{"compound": "an interstitial O2 molecule in amorphous In-Ga-Zn oxide (In:Ga:Zn = 2:1:1)", "system": "mean over sites beside voids, Fermi level at the conduction band minimum, against O2 gas", "method": "DFT-r2SCAN", "remark": "a learned potential made the glass; not checked against measurements, and a related check on crystals missed; without dispersion", "defect formation energy, q = 0 [eV]": 0.62, "defect formation energy, q = -1 [eV]": 0.25, "defect formation energy, q = -2 [eV]": -0.09}
{"compound": "a-InZnO (In:Zn = 2:1)", "system": "Zn atom (bonded to 4 O; to 5 O without the defect; 2.44 Å from the defect) at an O vacancy (charge 0; the missing O was bonded to 1 In and 2 Zn; nearest metals Zn at 1.7 Å, In at 1.8 Å, Zn at 2.4 Å, In at 3.5 Å and In at 3.5 Å)", "method": "DFT-r2SCAN", "remark": "not checked against measurements; a learned potential made the glass; includes a lasting rearrangement of the glass; with the core hole its sign may differ", "initial-state zinc 1s core-electron binding energy minus its mean value in the film without defects [eV]": 0.02, "defect-induced initial-state shift in the Zn 1s binding energy of the same atom [eV]": 0.51}
{"compound": "niobium trialuminide (NbAl₃)", "space_group": "I4/mmm, tetragonal", "system": "Hf diffusion via vacancies, on the Al sublattice, in a pair with one Al vacancy", "method": "DFT-r2SCAN", "transition-state hafnium magnetic moment [μ_B]": 0, "relaxation volume at the saddle point [Å3]": 7.7, "nearest hafnium-aluminum distance at the transition state [Å]": 2.77, "nearest hafnium-niobium distance at the transition state [Å]": 2.84}
{"compound": "β-phase Si₃N₄(0001) at coverages of 6.0 NH₂ nm⁻² and 6.0 NH nm⁻²", "system": "reaction Al-N-H* + SiH2Cl2 → Al-N-SiH2Cl* + HCl (next cycle's ligand exchange; following N-H* + AlMe3 → N-AlMe2* + CH4 and then N-AlMe2* + NH3 → N-AlMe(NH2)* + CH4 and then N-AlMe(NH2)* + NH3 → N-Al(NH2)2* + CH4; the grafted Al is bonded to one N and two NH2 of the surface), 1.50 nm² surface cell", "method": "transition-state theory on r2SCAN+rVV10", "remark": "this method missed its lab check on barriers; the products lie above the transition state", "log10(k_f/s⁻¹) at 100 °C starting from the adsorbed pre-reaction complex": 6.3, "log10(k_f/s⁻¹) at 200 °C starting from the adsorbed pre-reaction complex": 7.5, "log10(k_f/s⁻¹) at 300 °C starting from the adsorbed pre-reaction complex": 8.3, "log10(k_f/s⁻¹) at 400 °C starting from the adsorbed pre-reaction complex": 8.8}
{"compound": "HfO₂ on (0001) GaN", "system": "Ga atom (bonded to 3 N at 1.99 to 2.00 Å; 0.0 Å from the defect's centre; 0.7 Å into the GaN from the interface at the Ga face (0001) of GaN) at a Ga dangling bond (backed by three N) (charge 0; spin moment 1 μB; 0.7 Å into the GaN from the interface at the Ga face (0001) of GaN) in a stack", "method": "r2SCAN ΔSCF on HSE06 geometries", "remark": "atoms' shifts narrowly missed their lab check; one small model of the interface; the mean of any spin-split line", "ΔBE (Ga 2p, same atom, with defect minus without) [eV]": -0.04}
{"compound": "bare Ir(111)", "system": "band of the C-H stretch of CH3 bonded to N (the 2nd highest in wavenumber of 3 such; one mode per cell) at the reacting site before the step NMe2* + H* → HNMe2 (earlier: HNMe2 dissociates at a bond to H), 1.0 nm² cell", "method": "r2SCAN+rVV10", "remark": "such values missed their lab check in r2SCAN+rVV10", "harmonic normal-mode frequency [cm^-1]": 2864, "anharmonic wavenumber ν̃_anh (Morse approximation) [cm^-1]": 2731, "ω_harm (D in place of H) [cm^-1]": 2074}
{"compound": "amorphous Ga-Zn oxide (Ga:Zn = 1:1)", "system": "Ga atom (bonded to 4 O at 1.80 to 1.86 Å), defect-free, quenched sample 5", "method": "LAK on r2SCAN geometries", "remark": "such values missed their lab check; a learned potential made the glass", "⁷¹Ga QCC (C_Q) [MHz]": -9.7}
{"compound": "2H-tungsten diselenide", "system": "complex of substitutional O on the Se site and a H interstitial, 2H polytype, at the measured lattice, charge +1, C3v symmetry, local vibrational mode: the 4th highest of 4, 2-fold degenerate", "method": "DFT-r2SCAN", "kinetic energy distribution (KED) fraction for the O atom in the defect": 0.83, "kinetic energy distribution (KED) fraction for the H atom in the defect": 0.11, "kinetic energy fraction of the mode localized on a W neighbor at 2.19 Å from the defect O": 0.02}
{"compound": "ferroelectric o-phase (Pca21) ZrO₂ (001) layer between two grounded W (110) contacts", "system": "8 cation planes thick, bcc W strained to fit the film, abrupt single-domain model, polarization counted from cubic fluorite, with 1/2 O added for each outermost cation at its top interface, polarized away from the top interface, planes counted from the interface that the polarization points away from", "method": "r2SCAN+rVV10", "remark": "not checked against measurements", "plane-resolved DOS at E = E_F in cation plane no. 1 [per eV per cation]": 0.059, "plane-resolved DOS at E = E_F in cation plane no. 2 [per eV per cation]": 0.0034, "plane-resolved DOS at E = E_F in cation plane no. 3 [per eV per cation]": 0.00019, "plane-resolved DOS at E = E_F in cation plane no. 4 [per eV per cation]": 1.8e-05, "plane-resolved DOS at E = E_F in cation plane no. 5 [per eV per cation]": 5e-05, "plane-resolved DOS at E = E_F in cation plane no. 6 [per eV per cation]": 0.00060}
{"compound": "a-GaZnO (Ga:Zn = 2:1)", "system": "Zn atom (bonded to 4 O; 3.92 Å from the defect) at an O vacancy (charge 0; the missing O was bonded to 2 Ga and 1 Zn; nearest metals Zn at 1.5 Å, Ga at 1.6 Å, Ga at 1.8 Å, Ga at 3.1 Å and Ga at 3.3 Å)", "method": "DFT-r2SCAN", "remark": "not checked against measurements; a learned potential made the glass; with the core hole its sign may differ", "initial-state zinc 1s core-electron binding energy minus its mean value in the film without defects [eV]": 0.01, "defect-induced initial-state shift in the Zn 1s binding energy of the same atom [eV]": -0.30}
{"compound": "α-quartz SiO2(10-10) with 7.6 vicinal silanols per nm²", "system": "ordered monolayer of the silanetriol C6H8O3Si (O-H* + R-Si(OH)3 → O-Si(OH)2R* + H2O, R = phenyl), molecules packed at 3.82 per nm², 2 to a cell", "method": "r2SCAN+rVV10 on rev-vdW-DF2 geometries", "remark": "this kind of calculation missed its lab check; such changes were mostly too negative; the silanes aren't cross-linked", "coating-induced vacuum level shift without band bending [eV]": -0.69}
{"compound": "amorphous In-Ga-Zn oxide (In:Ga:Zn = 2:1:2)", "system": "Zn atom (with a share of the trapped electrons; neighbours O at 2.05, 2.07 and 2.13 Å; nearest metal Ga at 2.46 Å; 1.16 Å from the defect) at an O vacancy (charge 0; the missing O was bonded to 1 Ga and 3 Zn; nearest metals Zn at 1.2 Å, Ga at 1.9 Å, Zn at 2.3 Å, Zn at 2.6 Å and Zn at 3.6 Å)", "method": "HSE06 on r2SCAN geometries", "remark": "such values missed their lab check; a learned potential made the glass", "QCC C_Q for Zn-67 [MHz]": 32.1, "asymmetry parameter of the nuclear quadrupole interaction": 0.36}
{"compound": "gallium nitride (GaN)", "system": "complex of substitutional B on the Ga site and substitutional Fe on the Ga site, charge -1, spin 2, about C1 symmetry, nucleus: Ga with 4 N at 1.92 to 1.96 Å, 3.18 Å from the atom with the most spin", "method": "DD-PBE0 on HSE06 geometries", "remark": "the isotropic part lacks core polarization", "⁶⁹Ga isotropic hyperfine coupling [MHz]": 9.07, "dipolar hyperfine coupling T(⁶⁹Ga) (A∥ = A_iso + 2T) [MHz]": 0.71}
{"compound": "zircon (ZrSiO₄)", "system": "complex of substitutional Al on the Si site and a H interstitial, lowest-energy structure taken separately for each charge", "method": "HSEsol", "remark": "not checked against measurements", "lowest eigenvalue of the elastic dipole tensor in charge state 0 (positive for lattice expansion) [eV]": 3.6, "middle principal value of the elastic dipole tensor P_ij at q = 0 (positive = expands the crystal) [eV]": 9.1, "largest principal value of the elastic dipole tensor in charge state 0 (positive for lattice expansion) [eV]": 12.6}
{"compound": "In-Ga-Zn oxide (amorphous, 1:4:1 metal atomic ratio)", "system": "Ga atom (bonded to 4 O; 3.33 Å from the defect) at an O vacancy (charge 0; the missing O was bonded to 3 Ga; nearest metals Ga at 1.4 Å, Ga at 1.7 Å, Ga at 2.0 Å, Ga at 3.3 Å and Ga at 3.7 Å)", "method": "DFT-r2SCAN", "remark": "not checked against measurements; a learned potential made the glass; includes a lasting rearrangement of the glass; with the core hole its sign may differ", "initial-state gallium 1s core-electron binding energy minus its mean value in the film without defects [eV]": 0.55, "defect-induced initial-state shift in the Ga 1s binding energy of the same atom [eV]": 0.63}
{"compound": "Hf₀.₅Zr₀.₅O₂:(Al,P) in the polar Pca2₁ phase, on 6.25% and 6.25% of cation sites respectively", "system": "unstressed, disorder represented by a single Hf₁₄Zr₁₄Al₂P₂O₆₄ quasirandom cell", "method": "DFT-r2SCAN", "remark": "not checked against measurements", "ε_∞ (mean)": 4.62}